Within harmonic transition-state theory on rev-vdW-DF2, the reaction Mo(CH2CHCH2)Cp(CO)* → Mo(CH2CHCH2)(CO)* + (Cp)* on Mo(111) (remark: this method missed its lab check on barriers; an adsorbate's ring lies on the surface, and has nearly left its metal; DFT didn't follow the whole path) is found to have a log10 of the forward rate constant in s⁻¹ (200 °C) of 9.4, a log10 of the forward rate constant in s⁻¹ (300 °C) of 10.2 and a log10 of the forward rate constant in s⁻¹ (400 °C) of 10.7.

Within PBE0-D3(BJ) on r2SCAN+rVV10 geometries, one triplet O2 molecule in Zr₂Al₂O₇ glass (at one cell's lowest site, centred 2.56 Å from the nearest atom of the undisturbed glass, closest contact O to Al 2.24 Å) (remark: not checked against measurements; a learned potential made the glass; the search can miss sites where the gas takes an electron or reacts) is found to have a solution energy (from the free gas, negative if bound) of 1.10 eV.

Randomly distributed substitutional Hf on Al sites in Al in Fm3̄m, No. 225 (12.0 per 100 lattice sites) was studied in DFT-PBEsol, where its shortest distance from Hf to the nearest Hf equals 2.88 Å, its shortest distance from Hf to the nearest Al equals 2.78 Å and its shortest distance from Al to the nearest Al equals 2.72 Å.

Within HSE06 on r2SCAN geometries, an O atom (bonded to 1 Ga and 3 Zn at 1.93 to 2.16 Å) in amorphous oxide of Ga and Zn in the atomic ratio 1:1 (defect-free, quenched sample 8) (remark: such values missed their lab check; a learned potential made the glass) is found to have a quadrupole coupling C_Q of ¹⁷O of 4.55 MHz.

Within DFT-HSE06, the vacancy-vacancy pair (v(Zn)–v(Zn)) in ZnSe (in its lowest form at each charge) (remark: the pair may not be bound; not checked against measurements) is found to have a transition level above valence band (-3/-4) of 2.25 eV.

Within LAK on r2SCAN geometries, an O atom (bonded to 1 In and 4 Zn; 2.88 Å from the defect) at an O vacancy holding two H (charge 0; as two H on metals; the missing O was bonded to 2 In, 1 Ga and 1 Zn; nearest metals In at 2.0 Å, In at 2.2 Å, Ga at 2.3 Å, Zn at 2.8 Å and Ga at 3.3 Å) in amorphous In-Ga-Zn oxide (In:Ga:Zn = 3:1:2) (remark: such values missed their lab check; a learned potential made the glass; includes a lasting rearrangement of the glass) is found to have a quadrupole coupling C_Q of ¹⁷O of 1.14 MHz.

Within rev-vdW-DF2, the reaction Ru(Me-amd)* + H* → Ru* + HMe-amd* on Al/Ru-terminated RuAl(110) (HMe-amd: N,N'-dimethylacetamidine, Me-amd: N,N'-dimethylacetamidinate) (remark: this method puts whole depositions too far uphill) is found to have a reaction energy (each species adsorbed separately) of 0.48 eV.

In_6/InP(110) (clean surface) (lowest heaped or upright form) was studied in r2SCAN+rVV10, where its shortest In-In distance within the cluster equals 2.83 Å, its shortest distance to a surface P atom equals 2.60 Å, its net Bader charge on the cluster equals 1.33 e, its net Hirshfeld spin moment on the cluster equals 0.0 μB and its adhesion energy against the free cluster frozen in this shape (positive if bound) equals 6.92 eV.

Within r2SCAN+rVV10, a freestanding (110)-oriented rutile GeO₂ (P42/mnm) film 4 cation layers thick (2×1 cell, with 1 × (O replaced by 2 F) on each face per 36 Å² cell) (remark: the same calculation in HSE06 missed its lab check; the k-mesh can miss a band edge) is found to have an ionisation energy (from the bulk band edge, mean of both faces) of 9.12 eV.

A C atom (bonded to O, and to Al of the surface) of intact adsorbed CO on AlN(0001) with 75% F coverage relative to the top-layer Al sites (coverage 1.00 per nm²) was studied in r2SCAN ΔSCF on r2SCAN+rVV10 geometries (remark: not checked against measurements; the slab has an unscreened polarization field; a bond of the surface opens; less sure, as electrons probably drifted into a level that the hole pulls down), where its core-level C 1s binding-energy shift (relative to C bonded to O in gaseous CO) equals -0.99 eV and its final-state (screening) part of the C 1s shift (relative to C bonded to O in gaseous CO) equals -3.01 eV.

Within r2SCAN-D4/SMD//B3LYP-D4, the aqueous cleavage of the Zn-O bond of Zn(OH)(H2O)2-OIn(OH)2(H2O) (a cluster model of an oxide of In, Ga, Zn or Sn, such as IGZO or ITO) by oxalic acid (3 further explicit waters, etchant at 1 mol/L, a path on which the metal first binds the new group) (remark: this method missed its lab check; the change with temperature is unreliable; the metal has fewer neighbors than in many solids, so may react far more easily than its film; the metal may hold too few waters; ωB97M-V's barriers on metals are below measured ones; forms with a further bridge, which can be much lower, were left out) is found to have a log10 of the Eyring rate per bond in s⁻¹ (80 °C, 1 mol/L of etchant) of 8.5.

an O vacancy near the interface of SiO2 on the polar faces of 4H-SiC (5.2 Å into the amorphous SiO2 from interface 1, the Si face, (0001), of 4H-SiC against SiO2, total charge 0, reaction: Si-Si + a free H atom → Si• + H-Si, or a bridge of H) was studied in DFT-r2SCAN (remark: one path at one site in one model; the start is hardly a minimum; the climb out of an intermediate well exceeds this barrier; more than one step, with one saddle converged; not checked against measurements), where its forward barrier equals 0.02 eV.

Within DFT-HSE06, the fluorine-titanium pair (F(O)–Ti(Zr)) in baddeleyite (ZrO₂) (charge 0, spin 1/2, on the O site with 3 Zr at a mean 2.09 Å, about C1 symmetry, nucleus: Ti with 6 O at 2.03 to 2.27 Å and 1 F at 2.14 Å, part of the defect and with the most spin) (remark: not checked against measurements) is found to have a quadrupole coupling eQVzz/h of ⁴⁷Ti of 53.2 MHz and a field-gradient asymmetry η of 0.68.

Within HSE06 on r2SCAN geometries, a Ga atom (bonded to 4 O at 1.82 to 1.86 Å) (the lower in coupling of 2 such) in a-In–Ga–Zn–O with cation ratio In:Ga:Zn = 1:3:6 (defect-free, quenched sample 7) (remark: such values missed their lab check; a learned potential made the glass) is found to have a quadrupole coupling C_Q of ⁷¹Ga of 11.2 MHz.

The band of the antisymmetric deformation of CH3 bonded to C (mixed with the antisymmetric deformation of CH3 bonded to N; scissor of CH2 bonded to C and N; 8 modes per cell) at the reacting site after the step Hf(NEtMe)4 → Hf(NEtMe)3* + NEtMe* on p(2×2) asymmetric-dimer phase of bare Si(100) (1.2 nm² cell) was studied in DFT-PBEsol (remark: not checked against measurements; the product may have lower forms), where its infrared intensity (per cell, field normal to the surface) equals 2.7 km/mol.

gaseous Ga(OAc) (name: (acetato)gallium) was studied in binary-encounter-Bethe (BEB) theory on Hartree-Fock orbitals with an ωB97M-V threshold (remark: this method missed its lab check), where its peak total electron-impact ionization cross section equals 9.73 Å².

Within DFT-r2SCAN, (111) cleavage with Al replacing Cu atoms at the fracture plane in Cu in Fm3̄m, No. 225 (18.09 Al per nm² or 1 per primitive cell of the plane, neutral cell, cut between atomic planes 2.06 Å apart) is found to have a rigid separation energy (at a rigid opening of 0.25 Å) of 0.266 J/m², a rigid separation energy (at a rigid opening of 0.45 Å) of 0.664 J/m², a rigid separation energy (at a rigid opening of 0.65 Å) of 1.066 J/m², a rigid separation energy (at a rigid opening of 0.9 Å) of 1.478 J/m², a rigid separation energy (at a rigid opening of 1.4 Å) of 1.976 J/m² and a rigid separation energy (at a rigid opening of 2.2 Å) of 2.306 J/m².

Randomly distributed substitutional F on W sites in W in Im3̄m, No. 229 (3.0 per 100 lattice sites, atoms at rest, averaged over directions) was studied in LDA + Kubo-Greenwood on PBEsol geometries (remark: spin-orbit coupling, which is left out, would probably raise it; many defects may have changed form on relaxing), where its residual resistivity equals 38.3 μΩ cm and its residual resistivity per defect concentration equals 13 μΩ cm per % of sites.

Within r2SCAN+rVV10, the reaction O-H* + WF6 → O-WF5* + HF (first ligand exchange) on monoclinic HfO₂(1̄11) bearing 2.3 terminal OH, 2.3 bridging OH and 2.3 H₂O per nm² (hydroxylated) (1.31 nm² cell) is found to have a H-F distance at the transition state (a bond that the reaction forms) of 1.62 Å, a W-O distance at the transition state (a bond that the reaction forms) of 1.84 Å, a O-H distance at the transition state (a bond that the reaction breaks) of 0.99 Å and a W-F distance at the transition state (a bond that the reaction breaks) of 2.83 Å.

Within DD-PBE0 on HSE06 geometries, the gallium-sodium pair (Ga(Mg)–Na(Mg)) in MgO (charge -1, spin 1/2, about C2v symmetry, nucleus: Mg with 6 O at 2.05 to 2.11 Å, 4.24 Å from the atom with the most spin, mean of 2 alike) (remark: this charge is never the stable one) is found to have a quadrupole coupling eQVzz/h of ²⁵Mg of -2.36 MHz and a net spin on the atom (in its Voronoi cell) of 0.009 electrons.

zinc and germanium co-doped GaN, hexagonal BN-like polymorph with planarity enforced, 12.5% and 12.5% of cation sites respectively (stress-free, one quasi-random Ga36Zn6Ge6N48 cell) was studied in r2SCAN+rVV10 (remark: not checked against measurements), where its energy relative to the wurtzite phase equals 451.6 meV per formula unit.

V_N near the Si₃N₄/GaN interface on the polar faces of GaN (0.8 Å into the GaN from interface 2, the N face, (000-1), of GaN against Si3N4, at a site bonded to 3 Ga + 1 Si) was studied in DFT-HSE06 (remark: one site in one model; one charge is only metastable; not converged with the cell's size; this method missed its lab check; includes rebonding), where its vertical level above valence band of GaN (charge -2 to -3) equals 4.03 eV, its relaxation energy after the vertical transition (charge -2 to -3) equals 0.70 eV, its vertical level above valence band of GaN (charge -3 to -2) equals 2.58 eV, its relaxation energy after the vertical transition (charge -3 to -2) equals 0.75 eV and its mass-weighted displacement ΔQ between the charge states (-2/-3) equals 3.9 amu^½ Å.

Within optB88-vdW on rev-vdW-DF2 geometries, an ordered monolayer of the alcohol C18H38O (R-OH → RO* + ½ H2, R = octadecyl) on bare Ir(111) surface (5.24 molecules per nm², 1 per cell) (remark: not checked against measurements; noisy by about 0.05 eV) is found to have a work function of the uncoated surface of 5.77 eV.

An In atom (bonded to 6 O at 2.05 to 2.45 Å) in a-In–Ga–Zn–O with cation ratio In:Ga:Zn = 3:1:1 (defect-free, quenched sample 5) was studied in HSE06 on r2SCAN geometries (remark: such values missed their lab check, which had only other elements; a learned potential made the glass), where its quadrupole coupling C_Q of ¹¹⁵In equals -420 MHz.